Computed values

When NiPt3Al8 (space group No. 221) is calculated with GGA-PBEsol, the volume per atom is 17 Å3/atom.